When the etch step (*Si)(*SiH)2Si(OH) + HF(g) → (*Si)(*SiH)SiF(OH) + *SiH2 (HF breaking the Si-Si chain bond) on Si(110), with one H on each top Si atom (1.25 nm² cell) is calculated with r2SCAN+rVV10 (remark: its k-points omit Γ, so the gap may be too wide), the vacuum-referenced highest occupied eigenvalue of the slab prior to the step is -5.38 eV and the position of the slab's lowest empty level prior to reaction, with the vacuum level set to zero is -3.31 eV.
We ran r2SCAN+rVV10 on the etch step (*O)2SiF2 + CF4(g) → (*O)SiF3 + *OCF3 (CF4 breaking the Si-O back bond) on hydroxylated α-quartz SiO$_2$(0001) (9.7 geminal silanols/nm²) (1.44 nm² cell) and found that its vacuum-referenced highest occupied eigenvalue of the slab prior to the step is -8.17 eV, its position of the slab's lowest empty level prior to reaction, with the vacuum level set to zero is -1.95 eV and its μ$_⊥$(TS) − μ$_⊥$(initial surface) per cell, positive toward the vacuum is 0.41 e Å.